Simulation summary

formula & symmetry & case & functional & remark & isotropic part of the ⁷⁵As hyperfine interaction [MHz] & ⁷⁵As anisotropic hyperfine constant b (A∥ = a + 2b) [MHz] \\
\hline
zincblende gallium monoarsenide & F-43m & point defect $\mathrm{v_{As}}$, charge +2, spin 1/2, about C3v symmetry, nucleus: As with 4 Ga at 2.41 to 2.48 Å, 2.41 Å from the atom with the most spin, mean of 3 alike & DD-PBE0 on HSE06 geometries & this charge is never the stable one; the isotropic part lacks core polarization & -0.89 & 5.77 \\